[TASK on r2SCAN geometries] selenium-doped BP (F-43m) with a dopant concentration of 6.7×10²⁰ atoms/cm³ (1.56% of the phosphorus replaced), neutral dopants in a periodic supercell, undoped r2SCAN lattice parameters, without SOC (remark: the same calculation in HSE06 missed its lab check): calculated ΔEg (undoped host, same electron density, jellium background) = -0.010 eV, optical effective mass of the undoped host with the same number of electrons added in a jellium background = 0.352 m_e, bare plasma frequency ωp of the dopant-free host with equally many electrons in jellium = 1.62 eV
[PBEsol on HSE06 geometries] wurtzite AlN in P6_3mc, no. 186, substitutional C on the N site neighboring substitutional C on the N site, charge +1, spin 1/2, about Cs symmetry, nucleus: Al with 3 N at 1.87 to 1.90 Å and 1 C at 2.04 Å, 2.04 Å from the atom with the most spin, mean of 2 alike (remark: this charge is never the stable one; the isotropic part lacks core polarization): isotropic ²⁷Al HFCC = 63.6 MHz, ²⁷Al dipolar hyperfine coupling b (A∥ = a_iso + 2b) = 9.50 MHz
[LAK on r2SCAN geometries] a-In-Zn-O (cation ratio In:Zn = 2:1), O atom (bonded to 4 In; 2.81 Å from the defect) at an O vacancy (charge +2; the missing O was bonded to 3 In; nearest metals In at 2.3 Å, In at 2.3 Å, In at 2.4 Å, Zn at 3.1 Å and In at 3.6 Å) (remark: such values missed their lab check; a learned potential made the glass): NQCC C_Q for ¹⁷O = 1.36 MHz
[HSE06 on r2SCAN geometries] a-In-Zn-O (cation ratio In:Zn = 1:5), Zn atom (neighbours O at 1.95, 1.96, 1.99 and 2.05 Å; nearest metal Zn at 2.82 Å; 4.84 Å from the defect) at an O vacancy with one H 3.3 Å away (charge 0; as H on metal; the missing O was bonded to 4 Zn; the metals nearest to the vacant site are In at 1.8 Å, Zn at 2.0 Å, Zn at 2.1 Å, In at 2.5 Å and Zn at 3.4 Å) (remark: not checked against measurements; a learned potential made the glass; it may ionize in a larger cell; the isotropic part lacks core polarization; this form is never the stable one in HSE06): isotropic part of the ⁶⁷Zn hyperfine interaction = 12.7 MHz, principal value of A(⁶⁷Zn) with the smallest magnitude = 11.9 MHz, principal ⁶⁷Zn hyperfine coupling constant of intermediate magnitude = 12.2 MHz, largest-magnitude ⁶⁷Zn A-tensor principal component = 14.1 MHz
[LAK on r2SCAN geometries] a-Ga-Zn-O (cation ratio Ga:Zn = 1:5), Zn atom (bonded to 5 O; 3.38 Å from the defect) at an O vacancy with one H 2.3 Å away (charge -1; as H on metal; the missing O was bonded to 1 Ga and 3 Zn; the metals nearest to the vacant site are Zn at 1.3 Å, Ga at 1.5 Å, Zn at 2.0 Å, Zn at 2.4 Å and Zn at 3.5 Å) (remark: such values missed their lab check; a learned potential made the glass; metals trap two of the electrons, and in HSE06 such forms are almost never as stable as charge +1): electric quadrupole interaction constant C_Q(⁶⁷Zn) = -15.3 MHz
[RPBE ΔSCF on r2SCAN+rVV10 geometries] Ir(111) with a quarter monolayer of O adsorbed at fcc hollows in a (2×2) pattern, C atom (bonded to 3 H and C; C-C 1.52 Å; one of 2 alike) of intact adsorbed tBuNH2, adsorbed at an areal density of 0.98/nm² (remark: its lab check passed, but had no case like this): BE(C 1s) relative to the Fermi edge with single-line experimental calibration = 284.41 eV
[detailed balance with unit sticking on rev-vdW-DF2] cyclic fragment cyclo[CH2CH2CH2CH2CHCH] adsorbed at the Mo/Si-terminated (110) facet of tetragonal MoSi2 (remark: this method missed its lab check on binding energies): log10 of the rate constant for desorption in s⁻¹ at 200 °C = 3.9, log10 of the rate constant for desorption in s⁻¹ at 300 °C = 6.4, log10 of the rate constant for desorption in s⁻¹ at 400 °C = 8.1
[rev-vdW-DF2 on r2SCAN+rVV10 geometries] one N atom on a suspended h-BN monolayer with a V_B whose 3 rim atoms are O-substituted (remark: barely checked against measurements; a lower state that displaces an atom of the sheet isn't counted): atomic binding energy at the strongest binding site (free-atom reference, exothermic positive) = 0.81 eV